compound	space group	system	theory	result
BaPd2P4	I4/mmm	(100) surface, 13.6 Å film	DFT-PBEsol	DOS within ~0.2 eV of EF 0.202 states/eV per atom
K2Au2ZrS4	C222	-	PET-OMat-S (machine-learned potential)	average volume per atom 26.5 Å3/atom